First-principles data

r²SCAN+D3(BJ) predicts that LiSbS<sub>2</sub> in C2/c, monoclinic (remark: doubtful: it includes the strain energy of another functional's geometry) has an energy relative to the P3m1 phase of -141.2 meV/atom.